{"compound": "YSnI", "space_group": "Pmmn", "method": "r2SCAN+rVV10", "net spin moment [μB/atom]": 0.0}